DFT results

When dissociation of adsorbed SiBr2N(CH3)2 into SiBrN(CH3)2* and Br* on Si-terminated Mo5Si3(110) is calculated with r²SCAN+rVV10//rev-vdW-DF2 (remark: the same calculation in rev-vdW-DF2 missed its lab check), the forward activation barrier from the adsorbed reactant is 0.31 eV.
When an O vacancy near the interface of amorphous Al2O3 on single-layer WSe2 (a-Al2O3 side, 3.8 Å from interface 2, site with 3 Al nearest neighbors) is calculated with r²SCAN+rVV10 (remark: one site in one model; a nearby site is lower; a lower state of another sort isn't counted; not converged with the cell's size; a lower structure may be missing; the same calculation in HSE06 missed its lab check), the U_eff = E(q+1) + E(q−1) − 2E(q) at q = +1 is -0.72 eV.
When an O_S-Ti_Mo pair in 2H-MoS2 (space group P63/mmc) (2H polytype, at the measured lattice, charge 0, Cs symmetry, local vibrational mode: the 3rd highest of 4) is calculated with r2SCAN meta-GGA (remark: may lie within the host's longitudinal optical band), the harmonic vibrational frequency is 488 1/cm.
We ran r2SCAN meta-GGA on a Zn atom (neighbours O at 1.92, 1.95 and 2.03 Å; H at 1.75 Å; nearest metal Zn at 2.96 Å; 1.75 Å from the defect) at an O vacancy holding one H (charge +1; as H on metal; the missing O was bonded to 4 Zn; nearest metals Zn at 1.9 Å, Zn at 2.0 Å, Zn at 2.1 Å, Zn at 2.7 Å and Zn at 3.4 Å) in In-Zn-O in the amorphous phase (In:Zn at. ratio 1:3) (remark: not checked against measurements; a learned potential made the glass; without the cell's charged background, about 0.2 eV higher per unit of positive charge; with the core hole its sign may differ) and found that its initial-state Zn 1s core-level shift (CLS) from the mean Zn binding energy in the defect-free film is 0.88 eV and its Zn 1s binding energy shift in the initial-state approximation, relative to the same atom without the defect is 0.81 eV.
We ran r²SCAN on HSE06 geometries on Fe on Y's site in cubic Y2O3 (space group Ia-3) (charge +1, spin 2, on the Y site with 6 O at a mean 2.28 Å, about Ci symmetry) and found that its spin population summed over all Fe atoms is 3.54 electrons, its spin population summed over all O atoms is 0.43 electrons and its spin population summed over all Y atoms is 0.03 electrons.
When anatase TiO2 co-doped with 2 Y and 1 Mo on Ti sites per 16 formula units (space group P1, fully optimized lattice, most stable atomic arrangement found, axes referred to ideal anatase with a ≤ b) is calculated with DFT-LDA (remark: not checked against measurements; includes local shifts around the defects), the average Ti polar off-centering along a is 0.020 Å, the average polar displacement of Ti along b is 0.008 Å and the average polar displacement of Ti along c is 0.025 Å.
When a C atom (bonded to O and Co, and to O of the surface) of intact adsorbed Co(CO)3(NO) on hydroxylated monoclinic HfO2(-111), with 2.3 terminal OH and 2.3 bridging OH per nm² (coverage 0.76 per nm²) is calculated with r²SCAN+rVV10 (remark: a bond of the surface opens), the bonded C–O distance is 1.27 Å, the bonded C–Co distance is 1.90 Å, the adsorbate–surface C–O bond length is 1.32 Å and the height above the topmost non-hydrogen atom of the adsorbate-free surface is 0.5 Å.
We ran LAK on r²SCAN geometries on an O atom (bonded to 3 In and 1 Zn; 3.11 Å from the defect) at an O vacancy holding one H (charge +1; as H on metal; the missing O was bonded to 3 In; nearest metals In at 2.0 Å, In at 2.3 Å, In at 2.3 Å, Zn at 3.0 Å and In at 3.4 Å) in In-Zn-O in the amorphous phase (In:Zn at. ratio 5:1) (remark: such values missed their lab check; a learned potential made the glass; the sign means little, as η is near 1) and found that its ¹⁷O C_Q is -2.46 MHz.
We ran LAK on r²SCAN geometries on an In atom (with a share of the trapped electrons; neighbours O at 2.09, 2.10, 2.22 and 2.26 Å; nearest metal Ga at 2.68 Å; 2.65 Å from the defect) at interstitial H (charge -1; as a hydroxyl; nearest metals Ga at 2.4 Å, Zn at 2.4 Å, In at 2.7 Å, Ga at 3.0 Å and Ga at 3.0 Å) in amorphous In-Ga-Zn-O (In:Ga:Zn = 1:3:2) (remark: such values missed their lab check, which had only other elements; a learned potential made the glass; metals trap two of the electrons, and in HSE06 such forms are almost never as stable as charge +1) and found that its ¹¹⁵In quadrupolar coupling constant C_Q is 355 MHz and its quadrupole asymmetry parameter η is 0.52.
When the gas-phase protolysis GeClF3 + HF → GeF4 + HCl is calculated with transition-state theory with Eckart tunneling on ωB97M-V//ωB97X-D3(BJ) (remark: this method missed its lab check on rates), the log10 of the high-pressure-limit rate constant (cm³ molecule⁻¹ s⁻¹) at 100 °C is -26.0, the log10 of the high-pressure-limit rate constant (cm³ molecule⁻¹ s⁻¹) at 200 °C is -23.3, the log10 of the high-pressure-limit rate constant (cm³ molecule⁻¹ s⁻¹) at 300 °C is -21.5 and the log10 of the high-pressure-limit rate constant (cm³ molecule⁻¹ s⁻¹) at 400 °C is -20.2.
When an O atom (bonded to 3 In and 1 Ga at 1.95 to 2.36 Å) in In-Ga-O in the amorphous phase (In:Ga at. ratio 2:1) (undefected host, quenched structure no. 7) is calculated with r2SCAN meta-GGA (remark: such values missed their lab check; a learned potential made the glass), the ¹⁷O C_Q is 2.17 MHz and the quadrupole asymmetry parameter η is 0.18.
When an In atom (bonded to 5 O; to 4 O without the defect; 3.46 Å from the defect) at an O vacancy holding one H (charge -1; as H on metal; the missing O was bonded to 3 In and 1 Zn; nearest metals Zn at 2.1 Å, In at 2.3 Å, In at 2.5 Å, In at 2.5 Å and In at 2.8 Å) in low-density amorphous InGaZnO4 (5.53 g/cm³) is calculated with HSE06 on r²SCAN geometries (remark: such values missed their lab check, which had only other elements; a learned potential made the glass; it may ionize in a larger cell; metals trap two of the electrons, and in HSE06 such forms are almost never as stable as charge +1), the ¹¹⁵In quadrupolar coupling constant C_Q is -190 MHz.
We ran HSE06 (partly with r²SCAN force constants) + T-matrix and Boltzmann transport on a F_i center in alpha-Al2O3 (space group R-3c) (q = +1, defect density 1×10²⁰ cm⁻³, without phonon-carrier scattering) (remark: the same calculation in r2SCAN missed its lab check on dopants that give free carriers; the defect's scattering is probably a little low) and found that its defect contribution to the mean phonon scattering rate at 2 THz is 2.8 ns⁻¹, its defect contribution to the mean phonon scattering rate at 3 THz is 24 ns⁻¹, its defect contribution to the mean phonon scattering rate at 4 THz is 200 ns⁻¹, its defect contribution to the mean phonon scattering rate at 6 THz is 140 ns⁻¹, its defect contribution to the mean phonon scattering rate at 8 THz is 130 ns⁻¹ and its defect contribution to the mean phonon scattering rate at 12 THz is 150 ns⁻¹.
We ran optB88-vdW//rev-vdW-DF2 on the reaction Ru(Me-amd)2(CO)2* → Ru(Me-amd)(CO)2* + Me-amd* on Al-terminated RuAl(100) precovered with 14.9 Al per nm² (1.61 nm² cell, Me-amd: N,N'-dimethylacetamidinate) (remark: the same calculation in rev-vdW-DF2 missed its lab check on clean surfaces' barriers; the surface itself rearranges; the layer is metastable; DFT didn't follow the whole path) and found that its forward activation barrier from the adsorbed reactant is 0.61 eV and its Ea,app (from the gas-phase reactant) is -1.92 eV.
When Si3N4 (space group P31c) (α-Si3N4 structure type, shear on the (0001) plane along [-12-10], all other stress components relaxed) is calculated with r2SCAN meta-GGA (remark: the indices depend on the axes' setting, which may be turned 180° about c from the usual one), the change in volume when sheared to 1.4% strain is 0.0 %, the change in volume when sheared to 3.5% strain is 0.0 %, the change in volume when sheared to 7% strain is -0.1 %, the change in volume when sheared to 10.5% strain is -0.3 %, the change in volume when sheared to 14% strain is -0.5 % and the change in volume when sheared to 17.5% strain is -0.9 %.
We ran ωB97M-V/SMD//B3LYP-D4 on water attack on the SiN_x model cluster SiF3-N(SiH3)2 in the aqueous phase with rupture of the Si–N bond (model with 4 extra explicit waters, reacting associatively in pure water) (remark: this method missed its lab check; no saddle was found, so a constrained structure stands in for it) and found that its electronic energy of the Si–O bond-forming first transition state with respect to the separated reactants is -26.5 kJ mol⁻¹.
When a Ga vacancy with added 3 H (charge 0; 3.0 Å into the amorphous InGaZnO4 from the interface; nearest its centre are H at 1.3 Å, O at 1.7 Å and Ga at 1.8 Å) in a stack of amorphous SiO2 on amorphous InGaZnO4 is calculated with PBEsol on HSE06 geometries (remark: atoms' shifts narrowly missed their lab check; one small model of the interface; includes a wider rearrangement of the stack; an unsure alignment; atoms move off their sites), the defect-induced O 1s BE shift in the initial-state approximation (one atom, 1.7 Å from the defect center) is 0.60 eV, the defect-induced Ga 2p BE shift in the initial-state approximation (one atom, 1.8 Å from the defect center) is 0.33 eV, the defect-induced initial-state O 1s binding-energy shift for one atom 2.0 Å from the defect center (lower-valued of 2 site types at that distance) is -0.33 eV, the defect-induced initial-state O 1s binding-energy shift for one atom 2.0 Å from the defect center (higher-valued of 2 site types at that distance) is 0.88 eV, the defect-induced O 1s BE shift in the initial-state approximation (one atom, 2.4 Å from the defect center) is 0.55 eV and the defect-induced O 1s BE shift in the initial-state approximation (one atom, 2.6 Å from the defect center) is -0.50 eV.
We ran HSE06 hybrid DFT on intralayer interstitial B in free-standing monolayer PtSe2 (1T phase) (remark: a hybrid suits the metal reservoir poorly; not checked against measurements) and found that its formation energy of the neutral defect relative to α-B is 1.34 eV.
When the Zr–N bond-breaking step in wet etching of surface-oxidized zirconium nitride by aqueous H2O2 (Zr(OH)3-NHZr(OH)3 cluster, no O–O scission) (microsolvated by 3 extra waters, 1 mol/L etchant, metal binds the entering ligand first) is calculated with PBE0-D3(BJ)/SMD//B3LYP-D4 (remark: this method missed its lab check; the metal has fewer neighbors than in many solids, so may react far more easily than its film; the metal may hold too few waters; ωB97M-V's barriers on metals are below measured ones; forms with a further bridge, which can be much lower, were left out), the Gibbs free energy of activation ΔG‡ at 25 °C for the greatest climb from the reactants or any previously reached minimum is 53.1 kJ mol⁻¹ and the log10(k_Eyring/s⁻¹) per bond at 25 °C with 1 mol/L etchant is 3.5.
When the reaction C2H5* + H* → C2H6(g) (recombinative desorption) at two top atoms that face each other across a trough (In-C2H5 and N-H) on otherwise clean (10-10)-oriented InN surface (cell cross-section 1.61 nm² parallel to the surface) is calculated with r²SCAN+rVV10, the TS distance between the C and H atoms that become bonded is 1.38 Å, the d(In–C) at the TS (bond cleaved) is 2.46 Å, the d(N–H) at the TS (bond cleaved) is 1.39 Å and the lower bound on the imaginary vibrational wavenumber of the transition state is 1433 1/cm.
We ran HSE06 hybrid DFT on an O vacancy defect near the interface of an amorphous SiO2 film with a β-Ga2O3(-201) substrate (site with 4 Ga nearest neighbours, 2.9 Å into β-Ga2O3 from interface 1) (remark: one site in one model; not converged with the cell's size; this method missed its lab check; includes rebonding) and found that its mass-weighted distortion ΔQ (+2/0) is 15.6 amu^½ Å.
We ran r²SCAN-D4//ωB97X-D3(BJ) on the gas-phase dissociative ionization e⁻ + Zr(NMe2)2(OH) → Zr(NMe2)(OH) + NMe2⁺ (rearranged) + 2 e⁻ (remark: not checked against measurements; a ground state's spin is unsure) and found that its thermochemical threshold Eth(0 K) is 9.83 eV.
We ran HSE06 hybrid DFT on MoCo2B4 (space group Immm) (remark: not checked against measurements; this method has a lower state, which isn't used) and found that its areal ballistic conductance for transport normal to the (111) plane is 0.581 ×10¹⁵ S/m² and its direction-averaged specific Sharvin conductance is 0.512 ×10¹⁵ S/m².
When a silicon dangling bond back-bonded to three N atoms with an F atom added, near the interface of Si3N4 on the polar faces of GaN (Si3N4/GaN interface #2 (N-polar, (000-1)), 1.0 Å on the amorphous Si3N4 side) is calculated with TASK (remark: one site in one model; one charge is only metastable; the glass itself may hold the carrier; a lower structure may be missing; the carrier is trapped on other atoms nearby; the same calculation in HSE06 missed its lab check), the Et − Ev (+1/0), GaN is 0.01 eV.
We ran optB86b-vdW on a 5-layer stack of WSe2 in AbA BcB CaC AcA CbC stacking (sites lettered from the bottom, anions in capitals) (remark: not checked against measurements; sensitive to the choice of valence shells) and found that its interlayer binding energy per interface is 24.98 meV/Å^2.
When an O atom (neighbours Ga at 1.84 Å (which has 4 O), Ga at 1.87 Å (4 O), In at 2.17 Å (5 O); 2.86 Å from the defect) at an O vacancy (charge +2; the missing O was bonded to 2 Ga and 1 Zn; nearest metals Zn at 2.2 Å, In at 2.5 Å, Ga at 2.7 Å, Ga at 3.0 Å and Zn at 3.2 Å) in amorphous In-Ga-Zn-O (In:Ga:Zn = 2:3:1) (spectral broadening 1 eV, measured ZnO peak used as the energy calibration standard) is calculated with r²SCAN with a full core hole (remark: such values missed their lab check; a learned potential made the glass), the rising-edge energy at 0.25 Mb in the O K-edge absorption spectrum is 532.83 eV, the absorption-weighted mean photon energy ⟨E⟩ at the O K edge from 528 to 548 eV is 538.41 eV, the O K-edge XAS peak position (1st of 2 peaks) is 534.6 eV and the photon energy of O K-edge absorption peak 2 of 2 is 543.0 eV.
When a B_In-H_i pair in ZB InP (charge +1, C3v symmetry, local vibrational mode: the 2nd highest of 10, 2-fold degenerate) is calculated with r2SCAN meta-GGA, the harmonic vibrational frequency is 636 1/cm, the harmonic mode frequency ω (64-site supercell, Brillouin zone sampled at one point) is 642 1/cm and the harmonic LVM frequency for ¹⁰B instead of ¹¹B at the defect B site is 662 1/cm.
We ran ωB97M-V//ωB97X-D3(BJ) on the gas-phase abstraction Rh(C2H4)2(acac) + O → Rh(CH3C(O)CHC(CH2)O)(C2H4)2 + OH (acac: acetylacetonate) (remark: this method missed its lab check on activation energies) and found that its activation enthalpy at 298 K relative to the separated reactants on the triplet surface is 17.6 kJ mol⁻¹.
We ran PBEsol ΔSCF on HSE06 geometries on a Si atom (bonded to 3 Si at 2.35 to 2.39 Å; 2.1 Å from the defect's centre; 0.7 Å into the Si0.5Ge0.5 from the interface) at a Si vacancy (charge -1; spin moment 1 μB; 2.1 Å into the Si0.5Ge0.5 from the interface) in a stack of pseudomorphic Si0.5Ge0.5 on Si(001) (remark: atoms' shifts narrowly missed their lab check; one small model of the interface; the mean of any spin-split line; includes a move of the unpaired electrons, which photoemission may not show; the frozen core made Si's shifts 12% too large in test molecules) and found that its XPS binding-energy shift of Si 2p from the same atom's defect-free value is -0.71 eV.
We ran DD-r²SCAN on a Fe_i center in HfSiO4 (space group I41/amd) (lowest-energy structure on the migration pathway) (remark: the supercell may bias an open shell's anisotropy; not checked against measurements) and found that its lowest principal elastic dipole moment at charge 0 (positive sign: defect expands the lattice) is 9.5 eV, its intermediate principal elastic dipole component, charge 0 (sign convention: positive = expansive) is 12.4 eV and its maximum eigenvalue of the elastic dipole tensor Pij for q = 0 (positive = expansive) is 15.2 eV.
We ran LAK on r²SCAN geometries on β-Ga2O3 (C2/m) containing Pb_Ga defects at 6.3×10²⁰ cm⁻³ (1.67% of all Ga sites) (charge-neutral periodic doping, site bonded to 6 oxygen atoms, cell fixed to the undoped r2SCAN lattice, dopant site symmetry m, no spin-orbit interaction) (remark: not checked against measurements; another form is close in energy, and other methods may prefer it; the conduction band edge is ill-defined) and found that its shift due to doping of the lowest-lying minority-spin state of the split conduction band minimum (CBM) is -0.494 eV, its spectral weight w of the lowest-lying sublevel of the minority-spin conduction-band edge is 55 %, its doping-induced conduction-band-edge shift ΔEc for the second-lowest split component (minority spin) is 0.461 eV and its minority-spin spectral weight of the second-lowest level of the split conduction band edge is 45 %.
When an O atom (bonded to 1 Ga and 2 Zn at 1.83 to 1.94 Å) in Ga-Zn-O in the amorphous phase (Ga:Zn at. ratio 1:5) (undefected host, quenched structure no. 5) is calculated with HSE06 on r²SCAN geometries (remark: such values missed their lab check; a learned potential made the glass), the ¹⁷O C_Q is 3.55 MHz.